First-principles data

## amorphous indium gallium zinc oxide (In:Ga:Zn = 1:3:6 in atomic ratio) with interstitial chlorine, mean over sites
HISS + transition-state theory with r2SCAN prefactors results
remark: a learned potential made the glass; not checked against measurements; a lower hop is often missed; one hop doesn't show how mobile it is
lg of the lowest-barrier Cl migration-hop rate in s⁻¹, charge -1, at 100 °C: -6.2
lg of the lowest-barrier Cl migration-hop rate in s⁻¹, charge -1, at 250 °C: -0.7
lg of the lowest-barrier Cl migration-hop rate in s⁻¹, charge -1, at 400 °C: 2.3

## O vacancy in amorphous In–Ga–Sn–O with a cation ratio In:Ga:Sn of 1:1:1, mean over sites
HISS + transition-state theory with r2SCAN prefactors results
remark: a learned potential made the glass; not checked against measurements
log10(rate/s⁻¹) at T = 100 °C, vacancy migration by the lowest-barrier single hop, charge +2: 1.8
log10(rate/s⁻¹) at T = 250 °C, vacancy migration by the lowest-barrier single hop, charge +2: 5.1
log10(rate/s⁻¹) at T = 400 °C, vacancy migration by the lowest-barrier single hop, charge +2: 6.9

## one H captured at an O vacancy in the amorphous phase of In₂O₃ (cells of 150 atoms), mean over sites
HSE06 (relaxed in HSE06) + transition-state theory with r2SCAN prefactors results
remark: a learned potential made the glass; not checked against measurements; in r2SCAN it would probably ionise first at most sites
order of magnitude (log10) of the per-second rate of the lowest-barrier H hop among the metals at 100 °C, charge state +1: -3.6
order of magnitude (log10) of the per-second rate of the lowest-barrier H hop among the metals at 250 °C, charge state +1: 1.2
order of magnitude (log10) of the per-second rate of the lowest-barrier H hop among the metals at 400 °C, charge state +1: 3.8

## interstitial H₂ in amorphous InGaZnO_x (In:Ga:Zn = 5:1:3), mean over sites beside voids
DD-PBE0 + transition-state theory with r2SCAN prefactors results
remark: a learned potential made the glass; not checked against measurements
log10 of the lowest-energy-barrier H₂ hop rate per second at 100 °C (charge 0): -2.4
log10 of the lowest-energy-barrier H₂ hop rate per second at 250 °C (charge 0): 1.8
log10 of the lowest-energy-barrier H₂ hop rate per second at 400 °C (charge 0): 4.1

## H_O (one H on an O site) in amorphous In-Ga-Zn oxide with In:Ga:Zn = 4:2:3, mean over sites
DD-PBE0 + transition-state theory with r2SCAN prefactors results
remark: a learned potential made the glass; not checked against measurements; in r2SCAN it would probably ionise first at some sites
order of magnitude (log10) of the per-second rate of the lowest-barrier H hop among the metals at 100 °C, charge state +1: -9.7
order of magnitude (log10) of the per-second rate of the lowest-barrier H hop among the metals at 250 °C, charge state +1: -3.1
order of magnitude (log10) of the per-second rate of the lowest-barrier H hop among the metals at 400 °C, charge state +1: 0.5

## amorphous indium tin zinc oxide (In:Sn:Zn = 4:1:1 in atomic ratio) with interstitial hydrogen, mean over sites
r2SCAN + transition-state theory results
remark: a learned potential made the glass; not checked against measurements
log10 proton-transfer rate constant (s⁻¹) at 100 °C, O–H···O → O···H–O, lowest-barrier hop, q = +1: 6.5
log10 proton-transfer rate constant (s⁻¹) at 250 °C, O–H···O → O···H–O, lowest-barrier hop, q = +1: 8.3

## a-In-Y-O (In:Y = 5:1) containing an H_i defect, mean over sites
HISS + transition-state theory with r2SCAN prefactors results
remark: a learned potential made the glass; not checked against measurements; in r2SCAN it would probably ionise first at some sites
order of magnitude (log10) of the per-second rate of the lowest-barrier H hop among the metals at 100 °C, charge state -1: 1.4
order of magnitude (log10) of the per-second rate of the lowest-barrier H hop among the metals at 250 °C, charge state -1: 4.7
order of magnitude (log10) of the per-second rate of the lowest-barrier H hop among the metals at 400 °C, charge state -1: 6.6

## fluorine substituting for oxygen in amorphous indium gallium oxide with In:Ga = 3:1, mean over sites
HISS + transition-state theory with r2SCAN prefactors results
remark: a learned potential made the glass; not checked against measurements; a lower hop is often missed; one hop doesn't show how mobile it is
lg of the lowest-barrier F migration-hop rate in s⁻¹, charge +1, at 100 °C: -10.9
lg of the lowest-barrier F migration-hop rate in s⁻¹, charge +1, at 250 °C: -4.0
lg of the lowest-barrier F migration-hop rate in s⁻¹, charge +1, at 400 °C: -0.2